DFT results

Crystal, Space group, System, Theory, Result
TlNbO3, "Amm2, orthorhombic", -, DFT (r2SCAN), formation energy -2.27 eV per atom
Ti3Au2ZnAl6, "P4/mmm, tetragonal", (113) facet, RPBE, DFT (RPBE) adsorption energy for H* -0.37 eV